DFT results

HfRh2Sn2 in No. 59 by r2SCAN meta-GGA => ΔE_f -0.69 eV atom⁻¹
Ba4Mn2TiSnO11 in P42/mmc by r2SCAN meta-GGA => largest altermagnetic band splitting 0.73 eV, mean altermagnetic spin-splitting energy ⟨ΔE⟩ 0.302 eV, energy of the lowest non-altermagnetic order relative to the lowest altermagnetic order 6.7 meV per magnetic atom
YMoO3 in R3c by HSE06 hybrid DFT => average altermagnetic spin splitting (HSE06) 0.025 eV
Ca2PN3 in No. 64 by r2SCAN meta-GGA => compression modulus 130 GPa
LuTaRu4Sn2 (112) in No. 123 by r2SCAN meta-GGA => surface energy 1.79 J m⁻²
body-centered tetragonal Ga, spin-unpolarized by r2SCAN meta-GGA => ΔE_f 0.14 eV atom⁻¹
Mn2CuGa in P4/mmm by r2SCAN meta-GGA => cell volume per atom 13.7 A^3/atom
Sr2Sn in No. 62 by r2SCAN meta-GGA => modulus of rigidity (G) 16 GPa, modulus of elasticity in tension 40 GPa
HfNi4As4 in No. 83 by r²SCAN+rVV10 => ΔE_f -0.41 eV atom⁻¹
Au7Sn2C in P-1 by r2SCAN meta-GGA => cell volume per atom 18.9 A^3/atom
NiSn2O5 in P21/c by r²SCAN+U+rVV10 => maximum local magnetic moment 1.64 μ_B, saturation magnetic polarisation J_s 0.00 T, energy by which FM order is favored over the best competing order -64 meV per magnetic atom
NbPt3Si in No. 139 by r2SCAN meta-GGA => cell volume per atom 15.7 A^3/atom